Computed values

A nearest-neighbor N_O–Ca_Hf pair in baddeleyite-type HfO2 was studied in DFT-HSE06, where its metastable (0/-) acceptor level above the valence band equals 2.52 eV, its metastable (0/-) acceptor level below the conduction band equals 3.17 eV, its metastable (-/2-) double acceptor level above the valence band equals 2.36 eV and its metastable (-/2-) double acceptor level below the conduction band equals 3.32 eV. V_Al in rhombohedral MgAl2TiO6 (R3, #146) (3a site at x = 0, y = 0, z = 0.71, growth conditions giving the lowest defect formation energy) was studied in r2SCAN with HSE06 band edges (remark: further charges may be stable), where its formation energy for EF in the middle of the band gap equals 2.67 eV. O_i in Ruddlesden-Popper Sr2TiO4 (I4/mmm, #139) was studied in r2SCAN with HSE06 band edges, where its FWHM at 300 K of the luminescence from hole capture by a centre of charge -2 equals 0.61 eV. The (100) surface of Tl2PbGeS4 (P21/c) (ending in Tl over S, from the bulk band edges) was studied in DFT-HSE06, where its ionization potential (IP) equals 5.38 eV. Within DFT-HSE06, interstitial O in calcium ferrite-type MgAl2O4 (Pnma) is found to have a (2+/0) transition level above the valence band of 0.33 eV, a (2+/0) transition level below the conduction band of 6.80 eV, a (0/2-) transition level above the valence band of 4.07 eV and a (0/2-) transition level below the conduction band of 3.07 eV. rhombohedral B2S3 (R-3c, #167) was studied in r2SCAN+rVV10, where its ΔE_hull equals 79 meV per atom, its cohesive energy (E_coh) equals 4.77 eV atom⁻¹ and its ρ equals 2.19 g/cc. Measurements on B2S3 (monoclinic, P21/c) find a density of 1.93 g/cm³. Measurements on B2S3 (phase not stated) find a cohesive energy of 4.4 eV per atom (heats of formation). A substitutionally disordered alloy of BiSbMgO6 (P4_2/mnm, #136) was studied in DFT-r2SCAN, where its mixing energy per atom (ΔE_mix) equals 6.5 meV per atom, its regular solution parameter Ω equals 0.116 eV per shared site, its ρ equals 6.96 g/cc and its volume in excess of the Vegard's law prediction equals 0.0 %. the monoclinic NaInI4(010) surface (P2_1/c, #14) (outermost layer 2 I (out of 3 I), subsurface I, In, I (out of 3 I) and 2 Na, from the bulk band edges) was studied in r2SCAN+rVV10, where its EA equals 4.05 eV. A self-trapped electron in Mg3Sb2 (P-3m1) was studied in r2SCAN+rVV10 (remark: no self-trapped carrier was found), where its E_trap equals 0.00 eV. S on N's site in Sr2CrN3 (P-1) (site 2i at 0.13 0.35 0.74) was studied in r2SCAN with HSE06 band edges, where its zero-phonon line energy E_ZPL for capture of an electron by the defect with charge +1 equals 1.06 eV, its relaxation energy E_rel (electron capture, initial charge +1) equals 0.38 eV, its mean phonon energy of the q → q − 1 electron-capture transition with q = +1 equals 70 meV, its HR factor S, lower limit (e⁻ capture, charge state +1) equals 5.4, its classical activation energy for non-radiative electron capture by a centre of charge +1 equals 0.31 eV and its free-to-bound emission peak (radiative electron capture, initial q = +1) equals 0.69 eV. The (100) surface of Bi10O12(SeO4)3 (C2) (ending in BiO over O, from the bulk band edges) was studied in DFT-HSE06, where its ionization potential (IP) equals 6.90 eV. Within DFT-r2SCAN, the antiperovskite Sc3InN(110) surface (outermost layer a half layer of Sc, subsurface ScInN) is found to have a surface energy per unit area of 1.86 J m-2. The (11-20) surface of La6WO12 (R-3) (ending in La over O, from the bulk band edges) was studied in DFT-HSE06, where its EA equals -0.08 eV. Within DFT-HSE06, the triclinic Cs2Ni(NO3)4(001) surface (P-1, #2) (outermost layer O, subsurface O and CsN, from the bulk band edges) is found to have an EA of 2.38 eV. Within DFT-r2SCAN, the tetragonal Y5Zn4Al(001) surface (P4/mmm, #123) (outermost layer Zn, subsurface Y and Al) is found to have a work function Φ of 4.23 eV. Within r2SCAN+rVV10, the monoclinic Ag2HgSnSe2S2(100) surface (C2, #5) (outermost layer Ag, subsurface Se, from the bulk band edges) is found to have an EA of 5.07 eV. Within r2SCAN with HSE06 band edges, Bi_Ge in orthorhombic Bi2GeO5 (Cmc2_1, #36) (at the chemical potential limit most favorable to the defect) is found to have a formation energy E_f of the defect with charge +1 for a Fermi level at the top of the valence band of 0.73 eV, a formation energy E_f of the defect with charge 0 for a Fermi level at the top of the valence band of 1.62 eV and a formation energy E_f of the defect with charge -1 for a Fermi level at the top of the valence band of 2.87 eV. Dilute Sr_Mn in CrB-type MnB was studied in DFT-r2SCAN, where its dissolution enthalpy under solute-saturated conditions equals 7.95 eV and its solute relaxation volume equals 16.9 Å³ per solute atom. Within r2SCAN with HSE06 band edges, Lu vacancy in LuYO2(O2) (Cm) (in equilibrium with the phases into which the crystal would decompose) (remark: further charges may be stable) is found to have a formation energy E_f of the defect with charge -2 for a Fermi level at the top of the valence band of 6.61 eV and a formation energy E_f of the defect with charge -3 for a Fermi level at the top of the valence band of 9.01 eV. Within r2SCAN+rVV10, neutral V_Ca in hexagonal Ca5Sb3 (P6_3/mcm, #193) (under Ca-rich growth conditions, lattice site 4d (1/3, 2/3, 0)) is found to have a defect formation energy without geometry optimisation of 2.39 eV and a change in net magnetisation of -1.5 μB. A dilute O solute on B's site in hP12-WB2 (P63/mmc) was studied in DFT-r2SCAN (remark: with a chemical potential of -0.25 eV for the replaced atom), where its heat of solution with respect to the pure elemental solute equals 0.60 eV. Within r2SCAN with HSE06 band edges, V_Se in kesterite Ag2ZnSiSe4 is found to have a zero-phonon line energy E_ZPL for capture of an electron by the defect with charge +2 of 1.07 eV, a relaxation energy E_rel (electron capture, initial charge +2) of 0.49 eV, a mean phonon energy of the q → q − 1 electron-capture transition with q = +2 of 24 meV, a HR factor S, lower limit (e⁻ capture, charge state +2) of 20.1, a classical activation energy for non-radiative electron capture by a centre of charge +2 of 0.17 eV and a free-to-bound emission peak (radiative electron capture, initial q = +2) of 0.58 eV. Within DFT-r2SCAN, the (110) surface of BiCrO4F (C2/m) (ending in half a plane of O over half a plane of O and Cr, from the bulk band edges) is found to have an ionization potential (IP) of 8.54 eV. V_K in orthorhombic KCuS (Pnma, #62) (at the chemical potential limit most favorable to the defect) was studied in r2SCAN+rVV10 with HSE06 band edges (remark: further charges may be stable), where its formation energy E_f of the defect with charge 0 for a Fermi level at the top of the valence band equals 1.74 eV and its formation energy E_f of the defect with charge -1 for a Fermi level at the top of the valence band equals 2.71 eV.